Computed values

LAK on r²SCAN geometries gives an O atom (bonded to 1 In, 1 Ga and 1 Zn; 3.17 Å from the defect) at an O vacancy holding one H (charge +1; as H on metal; the missing O was bonded to 2 In and 2 Zn; nearest metals In at 2.2 Å, Zn at 2.3 Å, Zn at 3.2 Å, In at 3.3 Å and Ga at 3.5 Å) in amorphous InGaZnO4 of low density (5.24 g/cm³) (remark: such values missed their lab check; a learned potential made the glass; includes a lasting rearrangement of the glass) a C_Q(¹⁷O) of 5.30 MHz.